Computed values

compound	space group	method	result
C15H15N3O2S	P-1	r2SCAN with spin–orbit coupling	r2SCAN band gap with spin-orbit coupling 2.58 eV
Ba$_2$SrO$_3$	Fddd	r²SCAN	5p orbital population per Ba atom (occupied states) 5.9; centre of gravity of the occupied Ba 5p states with respect to the top of the valence band -10.91 eV; 2p orbital population per O atom (occupied states) 5.4; centre of gravity of the occupied O 2p states with respect to the top of the valence band -0.87 eV